Calculations on the second transition state in the aqueous oxidation of the Si-Si bond of Si(OH)3-Si(SiH3)3 (a cluster model of silicon) by HO2⁻ (3 further explicit waters, etchant at 1 mol/L, multistep oxidation; at this point: Si-O forms, Si-Si breaks, O-O breaks and H transfer) with B3LYP-D4/C-PCM yield an internuclear distance of the scissile Si–Si bond to the leaving group of 2.533 Å and an absolute value of the imaginary frequency of 359 cm⁻¹.

Calculations on a C atom (in C4H10AlO; bonded to 3 H and C) of reacted AlMe2(OiPr) (split into C4H10AlO (on Cu and O) and CH3 (on O)) on clean Cu2O(111) (adsorbed at a surface density of 0.81 × 10¹⁴ per cm²) with r2SCAN+rVV10 (remark: another termination may be more stable; the surface is metastable, as it has a lower form; includes a rearrangement of the slab; other products may be lower) yield a shortest C-H bond distance of 1.09 Å, a largest bonded C–H distance of 1.10 Å, a r(C-C) of 1.52 Å and a perpendicular height above the outermost heavy atom of the adsorbate-free substrate of 3.2 Å.

Calculations on a single magnesium adatom on a bare AlN(10-10) surface with transition-state theory on HSE06//r2SCAN+rVV10 with r2SCAN+rVV10's prefactor (remark: the same calculation in r2SCAN+rVV10 missed its lab check on barriers) yield a per-path rate constant for hopping in the lowest-barrier direction at 25 °C of 6.4e+08 s⁻¹, a per-path rate constant for hopping in the lowest-barrier direction at 100 °C of 3.6e+09 s⁻¹, a per-path rate constant for hopping in the lowest-barrier direction at 250 °C of 2.6e+10 s⁻¹ and a per-path rate constant for hopping in the lowest-barrier direction at 400 °C of 8e+10 s⁻¹.

With rev-vdW-DF2 on r2SCAN+rVV10 geometries, we obtain for the reaction Ti-O + CH3OH → Ti-OCH3 + H-O of one molecule with one Ti-O bond in amorphous TiO2 (at one 1.95 Å bond picked as typical, with the attacked Ti bonded to 6 O, and the leaving O to 3 Ti at angles of 107° and 135° to the bond) (remark: not checked against measurements; a learned potential made the glass; other bonds change too; the search is unsure in glasses with a metal) a ΔE(free molecule + empty glass → pre-reaction complex) of 2.99 eV.

Calculations on F occupying the oxygen site in amorphous 4:2:3 In-Ga-Zn oxide (where the host O had bonds of 1.80 Å to Ga, 1.89 Å to Zn and 2.14 Å to In) with r2SCAN (remark: a learned potential made the glass; not checked against measurements; one site in one model) yield a Fermi level, counted upwards from the conduction band minimum, at which the ion takes two electrons and parts into a neutral O vacancy and a distant ion (charge +1) of 0.71 eV.

Calculations on Al-site Zn adjacent to O-site F (ZnAl–FO) in α-alumina (R-3c, no. 167) (charge +1, spin 1/2, about C1 symmetry, nucleus: O with 4 Al at 1.87 to 2.03 Å, 2.51 Å from the atom with the most spin) with r2SCAN on HSE06 geometries yield a ¹⁷O NQCC of -0.99 MHz and a spin-up minus spin-down electron count in the atom's Voronoi cell of 0.125 electrons.

With r2SCAN+rVV10, we obtain for the band of the bend of OH bonded to two Zn (mixed with the twist of SiH2 bonded to two O; torsion of OH bonded to Si; the higher in wavenumber of 2 such; one mode per cell) at the reacting site after the step O-SiH2(NEt2)* + H2O → O-SiH2(OH)* + HNEt2 (earlier: SiH2(NEt2)2 binds at O-H and loses NEt2 as HNEt2) on amorphous InGaZnO4 with 6.9 OH per nm² (1.2 nm² cell) (remark: such values missed their lab check in r2SCAN+rVV10; one small patch, and a learned potential made the glass; the product may have lower forms) a band position (harmonic approximation) of 798 cm⁻¹ and a harmonic wavenumber after deuteration (H → D) of 585 cm⁻¹.

With r2SCAN, we obtain for an O vacancy with 2 N in place of 2 O beside it near the interface of monoclinic HfO2(001) on amorphous SiO2 (z = 0.7 Å into m-HfO2, with z = 0 at interface 1) (remark: one site in one model; a metastable level in HSE06; involves a charge at which two N have bonded as N2 or its anion; the defect moves or rebonds away from this site; the same calculation in HSE06 missed its lab check) a thermodynamic transition level ε(+5/+4) referenced to the valence band maximum of monoclinic HfO2 of 1.29 eV.

With r2SCAN+rVV10, we obtain for the band of the rock of CH3 bonded to Si (mixed with the rock of CH3 bonded to Ru and Si; one mode per cell) at the reacting site after the step SiHMe3 → SiMe3* + H* on adsorbate-free Ru(0001) (1.0 nm² per periodic cell) (remark: the product may have lower forms) a proportion of the band due to the named motion of 62 %.

Calculations on the aqueous Si(OH)2F-OSi(OH)3 + H3PO4 reaction (Si–O cleavage, SiO2 cluster model) (microsolvated by 2 extra waters, 1 mol/L etchant, associative route) with ωB97M-V/SMD//B3LYP-D4 (remark: this method missed its lab check) yield a maximum Gibbs energy rise from the reactants or any minimum to a later transition state at 25 °C of 50.3 kJ mol⁻¹, a base-10 logarithm of the per-bond Eyring rate in s⁻¹ at 25 °C and an etchant concentration of 1 mol L⁻¹ of 4.0 and a log k_2 (Eyring, per bond, k_2 in M⁻¹ s⁻¹, 25 °C, infinite dilution) of 4.2.

With HSE06 on r2SCAN geometries, we obtain for cubic SrTiO3 (Pm-3m) with Zr/(Zr+Ti) = 6.25% (1.0×10²¹ cm⁻³) (periodically doped with neutral impurities, r2SCAN cell parameters from before doping, excluding SOC) (remark: not checked against measurements; forms that distort the whole host were lower) a conduction band velocity renormalization v/v_undoped at the nominal Fermi level for one electron per dopant (corrected for Brillouin-zone folding) of 1, a spectral weight of the unfolded conduction band at the hypothetical E_F for n = N_dopant of 84 %, a contribution of zirconium orbitals to the conduction band at the hypothetical Fermi surface for one electron per dopant of 1.7 % and a conduction-band character from the original atom on the dopant site before substitution, at the one-electron-per-dopant Fermi level of 6.1 %.

With r2SCAN, we obtain for an O atom (bonded to 2 In and 1 Ga; 3.87 Å from the defect) at an O vacancy holding one H (charge -1; as H on metal; the missing O was bonded to 4 In; nearest metals In at 2.2 Å, In at 2.3 Å, In at 2.5 Å, In at 2.6 Å and Ga at 3.5 Å) in non-crystalline In–Ga–Zn oxide with [In]:[Ga]:[Zn] = 3:1:1 (remark: such values missed their lab check; a learned potential made the glass; it may ionize in a larger cell; metals trap two of the electrons, and in HSE06 such forms are almost never as stable as charge +1) an electric quadrupole coupling constant C_Q of the O-17 nucleus of -3.37 MHz and an asymmetry parameter of the nuclear quadrupole interaction of 0.73.

With ωB97M-V/SMD//B3LYP-D4, we obtain for the first transition state in the aqueous cleavage of the B-O bond of B(OH)F-OSi(OH)3 (a cluster model of borosilicate glass) by F⁻ with NH4⁺ (3 further explicit waters, etchant at 1 mol/L, its parts already together, associative path; at this point: B-F forms) a B–O(leaving group) Wiberg bond index of 0.94, a partial charge on the central B from IAO population analysis of 0.99 e, an IAO-derived partial atomic charge on the O being displaced of -0.88 e and a Wiberg bond order of the B–F bond being formed of 0.22.

Calculations on K in an interstitial position adjacent to Si-site B (K_i–B_Si) in low quartz (silica) (charge state 0) with r2SCAN yield an average partial charge from Bader analysis of 2 oxygen atoms 1.5 Å away from the defect center of -1.60 e, an atoms-in-molecules (AIM) charge of one oxygen atom 2.0 Å from the defect's center of -1.61 e, an atoms-in-molecules (AIM) charge of one silicon atom 2.7 Å from the defect's center of 3.22 e, an atoms-in-molecules (AIM) charge of one oxygen atom 2.8 Å from the defect's center of -1.60 e, an atoms-in-molecules (AIM) charge of one silicon atom 3.0 Å from the defect's center of 3.23 e and an atoms-in-molecules (AIM) charge of one oxygen atom 3.0 Å from the defect's center of -1.62 e.

With rev-vdW-DF2, we obtain for bond scission in SiFI2* yielding SiI2* + F* on Si-terminated HfSi(210) (axes chosen so that b < c < a) (remark: this method missed its lab check) an activation energy from the adsorbed reactant of 0.68 eV.

Calculations on an O atom (bonded to 2 In and 1 Ga; 3.12 Å from the defect) at an O vacancy (charge 0; the missing O was bonded to 3 In and 1 Ga; nearest metals In at 2.0 Å, In at 2.1 Å, In at 2.1 Å, Ga at 2.3 Å and Ga at 4.0 Å) in amorphous oxide of In and Ga in the atomic ratio 2:1 with HSE06 on r2SCAN geometries (remark: such values missed their lab check; a learned potential made the glass; it may ionize in a larger cell) yield an electric quadrupole coupling constant C_Q of the O-17 nucleus of 4.61 MHz.

Calculations on O-site C adjacent to Zr-site Al (CO–AlZr) in baddeleyite (zirconia) (charge +2, at a 3-fold site of O, C1 symmetry, local vibrational mode: the highest of 2, mainly a stretch of O-C) with r2SCAN (remark: its lab check passed, but had no case like this) yield a harmonic wavenumber ν̃ of 1193 cm⁻¹, a harmonic LVM frequency (defect carbon as ¹³C instead of ¹²C) of 1164 cm⁻¹ and a harmonic vibrational frequency with ¹⁸O substituted for ¹⁶O at an O site 1.34 Å from the defect C atom of 1172 cm⁻¹.

With r2SCAN-D4/SMD//B3LYP-D4, we obtain for the attack of water on SiF3-OSn(OH)3 (a cluster representing tin silicate) that breaks the Si–O bond in aqueous solution (microsolvated by 3 additional waters, in pure water, associative channel) (remark: this method missed its lab check; in ωB97M-V/SMD it lies below a neighboring minimum, so is no barrier from that side; includes the metal's uptake of water; the metal may hold too few waters; forms with a further bridge, which can be much lower, were left out) a Gibbs free energy of the second transition state (H transfer) relative to the separated reactants at 25 °C of -40.8 kJ mol⁻¹.

Calculations on a gain peak (mostly the Si-H stretch of SiH3 bonded to Si; the 2nd highest in wavenumber of 3 such) in the infrared difference spectrum (after less before, reacting groups only, field normal to the surface, 20 cm-1 line width) of the step Si2H6(g) → Si2H5* + H* (at neighbouring atoms of two dimers in one row (bare Si and bare Ge)) on bare silicon (001) surface with a 2×1 reconstruction (2.4 nm² per periodic cell) with r2SCAN+rVV10 (remark: not checked against measurements; the product may have lower forms) yield a height-matched single-line IR intensity gained per simulation cell of 15 km/mol.

Calculations on HI* → H* + I* on Si/Ti-terminated Ti5Si3(0001) with rev-vdW-DF2 (remark: not checked against measurements; the program warned about an electronic state) yield an energy change of the surface reaction, each species adsorbed on its own of -3.44 eV.

With HSE06 (partly with r2SCAN force constants) + T-matrix and Boltzmann transport, we obtain for Zr on In's site in wurtzite InN (P63mc) (charge +1, no free-carrier scattering, 1e20 defects/cm³) (remark: the same calculation in r2SCAN missed its lab check on dopants that give free carriers; the defect's scattering is probably a little low) an average phonon-defect scattering rate at 0.5 THz of 0.0051 ns⁻¹, an average phonon-defect scattering rate at 1 THz of 0.077 ns⁻¹, an average phonon-defect scattering rate at 1.5 THz of 0.38 ns⁻¹, an average phonon-defect scattering rate at 2 THz of 1.2 ns⁻¹, an average phonon-defect scattering rate at 3 THz of 8.7 ns⁻¹ and an average phonon-defect scattering rate at 4 THz of 26 ns⁻¹.

With PBEsol on r2SCAN geometries, we obtain for Na diffusing by the vacancy mechanism in hexagonal molybdenum phosphide (P-6m2, no. 187) (substitutional on the Mo site, paired with a Mo vacancy, chemical potentials limited by the elemental phases or spontaneous vacancy formation, competing compounds neglected) (remark: the same calculation in r2SCAN missed its lab check; a structure wasn't relaxed in its final electronic state; diffusion in real samples may be far faster) an activation energy of diffusion with equilibrium vacancies, Mo-rich of 6.26 eV and an activation energy of diffusion with equilibrium vacancies, P-rich of 4.74 eV.

Calculations on randomly placed Nb atoms on Ni sites in orthorhombic nickel monosilicide (Pnma, no. 62) (concentration 12% on the nickel sublattice, 6.2 per 100 sites overall) with PBEsol (remark: a cell changed shape, which a film might not allow; not fully relaxed) yield a N(E_F) of 0.37 states/(eV atom).

With HSE06, we obtain for As-site Sn (SnAs) in gallium arsenide (charge 0, spin 1/2, about C1 symmetry, nucleus: As with 4 Ga at 2.43 to 2.46 Å, 4.09 Å from the atom with the most spin) (remark: probably depends on the cell's size; sensitive to the k-mesh; the isotropic part lacks core polarization; in a test radical the isotropic part was over 25% off the all-electron value) an A_iso(⁷⁵As) of 4.10 MHz and an axial hyperfine interaction parameter b for ⁷⁵As (where A∥ = a + 2b) of 11.7 MHz.